With HSE06, we obtain for La on Zr's site next to a vacancy of O in monoclinic ZrO2 (P21/c) (charge 0, spin 1/2, on the O site with 3 Zr at a mean 2.09 Å, about C1 symmetry, nucleus: Zr with 6 O at 2.07 to 2.17 Å, 3.6 Å from the atom with the most spin) (remark: hardly checked against measurements for such a metal; much of the isotropic part may be the PAW potential's error; the isotropic part is numerically unsure by about 3 MHz; the orbital term is left out, and may be large; the isotropic part lacks core polarization) a ⁹¹Zr Fermi contact term A_iso of -84.3 MHz.
Calculations on the (Sc(Hf) + H(i)) complex in ZrHfO4 (Pc) (polar orthorhombic phase, Hf and Zr in alternate (001) planes, charge -1, spin 1/2, about C1 symmetry, nucleus: Zr with 7 O at 2.06 to 2.30 Å, with the most spin) with HSE06 (remark: hardly checked against measurements for such a metal; this charge is never the stable one; much of the isotropic part may be the PAW potential's error; the isotropic part is numerically unsure by about 3 MHz; the orbital term is left out, and may be large; the isotropic part lacks core polarization) yield a ⁹¹Zr Fermi contact term A_iso of 44.7 MHz.